Calculated properties

At the r²SCAN level, Bi2Ga2Al2O9 (Pbam, no. 55) shows a ΔHf of -2.25 eV atom⁻¹.
At the r²SCAN level, CrW3O12 (P1, no. 1) shows a hole effective mass along a direction 12° from [110] of 1.9 mₑ, a hole effective mass along a direction 10° from [1−10] of 3.2 mₑ and a hole effective mass perpendicular to the ab plane of 10 mₑ.
At the HSE06 level, NaTlUS3 (P21/m) shows a calculated band-gap energy of 1.95 eV.
According to HSE06, La3MgAlS7 (P63, no. 173) has a calculated band-gap energy of 3.36 eV.
At the r2SCAN+SOC level, Cs2Bi2SnS6 (C2/m, no. 12) shows a bandgap (r2SCAN, SOC included) of 1.40 eV.
At the r2SCAN+rVV10 level, Ba2CuGe (R3m, no. 160) shows a Ba 5p orbital occupancy per atom of 6.0, a centroid of the occupied Ba 5p PDOS (EF = 0) of -14.18 eV, a Cu 3d orbital occupancy per atom of 9.8, a centroid of the occupied Cu 3d PDOS (EF = 0) of -3.03 eV, a Ge 4s orbital occupancy per atom of 1.7 and a centroid of the occupied Ge 4s PDOS (EF = 0) of -8.07 eV.
According to r²SCAN, Ca2CuRuO6 (P21/c, no. 14) has a K/μ of 2.22, a speed of longitudinal sound waves of 7.17 km s⁻¹, a transverse elastic wave velocity vt of 3.81 km s⁻¹, a vm of 4.25 km s⁻¹, a characteristic Debye temperature Θ of 568 K and an amorphous limit of the lattice thermal conductivity of 1.7 W/m·K.
According to r2SCAN shifted to the HSE06 gap, LaAgP4O12 (P21/c, no. 14) has a long-wavelength index of refraction of 1.64, an ion-clamped dielectric constant of 2.69, an index of refraction n for 589 nm light of 1.65, a Δn (long-wavelength limit) of 0.035, a birefringence (λ = 589 nm) of 0.037 and an Abbe no. of 72.